* MgSc2HfO6 [R-3]: r2SCAN lowest Γ-point phonon frequency excluding acoustic modes (imaginary reported as negative) 133.9 1/cm, direction-averaged optical dielectric constant 3.860, long-wavelength index of refraction (isotropic average) 1.965, birefringence Δn (n_e − n_o) -0.314
* Pt2AgGa [P4/mmm]: PBEsol bulk modulus K 191 GPa
* Eu-Ir-Cu-Zn compound EuIrCuZn [R3m]: r2SCAN magnetic moment 1.75 Bohr magnetons per atom
* niobium chromium carbide (Nb3CrC4) [Pm-3m]: HSE06 volume per atom 10.7 A^3/atom
* ScInY2N4 [C2/m]: HISS Θ_D (elastic) 617.3 K
* magnesium cadmium zinc sulfide (Mg3Cd2ZnS6) [P-4m2]: PBEsol bulk modulus K 62 GPa
* ScAgS2 [C2]: r2SCAN effective mass of electrons 0.73 m₀
* Nb-Cu-Au-Zn compound Nb3Cu2AuZn6 [Cmmm]: r2SCAN volume per atom 14.7 A^3/atom
* Au2AsPO8 [C2]: LDA (remark: doubtful: it includes the strain energy of another functional's geometry) formation energy referenced to the C2/c phases of AuPO4 and AuAsO4 3.873 meV per atom
* CO2 [R-3m], at 1.5 GPa: QSGW calculated E_gap 11.96 eV
* barium copper oxide (Ba2Cu3O5) [Cmmm]: PBEsol lowest Γ-point phonon frequency excluding acoustic modes (imaginary reported as negative) 52.79 1/cm
* MgGeN2 [R-3m]: HSE06 calculated density 3.719 g/cc, avg. NN distance r_NN 1.819 Å, unit cell dimension a 3.423 Å, length of lattice vector c 16.49 Å, Ge-site bond length averaged over the 2 nearest neighbours 1.675 Å [experimental value: MgGeN2 (Pna21): density = 4.41 g/cm³ (X-ray density, X-ray powder diffraction)]
* MgCdSSe [P3m1], +1% biaxial strain in the (0001) plane: PBEsol strain-induced change in total energy 1.311 meV per atom, average in-plane stress (tensile positive) 0.822 GPa
* hafnium molybdenum carbide (HfMoC2) [P63/mmc]: SG4 formation energy per atom -0.66 eV atom⁻¹
* Sc-Nb-Al compound ScNbAl4 [F-43m]: optB88-vdW lowest Γ-point phonon frequency excluding acoustic modes (imaginary reported as negative) 126.6 1/cm
* hafnium telluride (Hf3Te2) [I4/mmm]: r2SCAN+D3(BJ) volume per atom 24.6 A^3/atom